Computed values

Calculations on vanadium on a lattice site in cubic diamond (C) (μ$_{tot}$(q = +1) = 0 μB, μ$_{tot}$(q = 0) = 1 μB) with r2SCAN (remark: such energies were too low in their lab check) yield a vertical emission energy if radiative (electron capture at charge +1) of 2.61 eV, a vertical photoionization energy (electron release from charge 0) of 3.69 eV, a vertical emission energy if radiative (hole capture at charge 0) of 0.66 eV and a vertical photoionization energy (hole release from charge +1) of 1.75 eV.
Calculations on a C-on-O substitution in alpha-Al$_2$O$_3$ [No. 167] (net spin moment: 0 μB for charge +6, 1 μB for charge +5, metastable defect configuration for charge +5) with r2SCAN (remark: it has rearranged away from the named sites; one charge is never the lowest (negative U); the same atoms are lower as another defect; an unsure charge correction; such energies were too low in their lab check) yield a vertical emission energy if radiative (electron capture at charge +6) of 3.58 eV and a vertical photoionization energy (hole release from charge +6) of 3.57 eV.
Calculations on a N-on-O substitution in HfO$_2$ [No. 29] (O site, CN = 4 (Hf), d$_{avg}$ = 2.18 Å, M = 0 μB (q = +5), 1 μB (q = +4), metastable at q = +5) with HSE06 (remark: it has rearranged away from the named sites; one charge is never the lowest (negative U); an unsure charge correction; a lower structure may be missing; such energies were too low in their lab check) yield a vertical emission energy if radiative (electron capture at charge +5) of 4.44 eV and a vertical photoionization energy (hole release from charge +5) of 1.65 eV.
Calculations on the S–vacancy complex (S$_\text{C}$–V$_\text{C}$) in 4H-SiC [No. 186] (hh configuration (hexagonal C site + hexagonal C site), total magnetic moment 1 μB for q = +1 and 0 μB for q = 0) with DD-r²SCAN (remark: such values missed their lab check) yield a vertical emission energy if radiative (electron capture at charge +1) of 1.09 eV, a vertical photoionization energy (electron release from charge 0) of 2.23 eV, a vertical emission energy if radiative (hole capture at charge 0) of 1.27 eV and a vertical photoionization energy (hole release from charge +1) of 2.41 eV.
With HISS, we obtain for a Ti-on-Zr substitution in monoclinic ZrO$_2$ [No. 14] (μ$_{tot}$(q = 0) = 0 μB, μ$_{tot}$(q = -1) = 1 μB) (remark: such values missed their lab check) a vertical emission energy if radiative (electron capture at charge 0) of 1.05 eV and a vertical photoionization energy (electron release from charge -1) of 3.37 eV.
With HSE06, we obtain for a Ru-on-Ti substitution in rutile TiO$_2$ (μ$_{tot}$(q = -1) = 1 μB, μ$_{tot}$(q = -2) = 0 μB) (remark: depends on the cell's size; such energies were too low in their lab check) a vertical emission energy if radiative (electron capture at charge -1) of 0.14 eV and a vertical photoionization energy (electron release from charge -2) of 1.22 eV.
Calculations on an aluminum–nitrogen divacancy (V$_\text{Al}$–V$_\text{N}$) in wurtzite AlN [No. 186] (μ$_{tot}$(q = -1) = 1 μB, μ$_{tot}$(q = -2) = 0 μB) with HISS (remark: a lower electronic state was found; such values missed their lab check) yield a vertical emission energy if radiative (electron capture at charge -1) of 2.22 eV, a vertical photoionization energy (electron release from charge -2) of 4.74 eV, a vertical emission energy if radiative (hole capture at charge -2) of 1.88 eV and a vertical photoionization energy (hole release from charge -1) of 4.40 eV.
Calculations on an As-on-Ga substitution in monoclinic Ga$_2$O$_3$ (4-fold O-coordinated Ga site, mean distance 1.84 Å, total magnetic moment 0 μB for q = +2 and 1 μB for q = +1) with HISS (remark: one charge is never the lowest (negative U); the host also self-traps holes; such values missed their lab check) yield a vertical emission energy if radiative (hole capture at charge +1) of 1.98 eV.
With HISS, we obtain for the Mg–vacancy complex (Mg$_\text{Hf}$–V$_\text{O}$) in ordered Hf$_{0.5}$Zr$_{0.5}$O$_2$ [No. 7] (at an O site coordinated by 2 Hf and 1 Zr (mean distance 2.11 Å), magnetic moment 1 μB in charge state -1 and 0 μB in charge state -2, metastable configuration in charge state -2) (remark: such values missed their lab check) a vertical emission energy if radiative (electron capture at charge -1) of 0.08 eV and a vertical photoionization energy (electron release from charge -2) of 2.05 eV.